{"compound": "hexagonal HgS", "space_group": "No. 194", "method": "HSEsol", "remark": "doubtful: it includes the strain energy of another functional's geometry", "relative energy vs. the P3221 polymorph [meV per atom]": 253.3}